First-principles data

HSE06 on r2SCAN+rVV10 geometries run on manganese-doped Hf0.5Zr0.5O2 in the polar Pca2_1 phase, Mn on 3.12% of cation sites with compensating V_O on 1.56% of O sites, σ = 0, Zr16Hf15MnO63 SQS (one configuration), homogeneous P reversal through P4_2/nmc (remark: not checked against measurements) finished: switching barrier = 47.0 meV per formula unit
r2SCAN+rVV10 run on gadolinium and gallium co-doped monoclinic Hf0.5Zr0.5O2 (P21/c) on 3.12% and 3.12% of cation sites respectively, with 1.56% of O sites vacant for charge compensation, zero stress, one Hf15Zr15GdGaO63 special quasirandom structure (SQS) finished: mean static permittivity (at fixed strain) = 18.6, lowest principal static permittivity (at fixed strain) = 15.9, middle principal static permittivity (at fixed strain) = 19.5, highest principal static permittivity (at fixed strain) = 20.5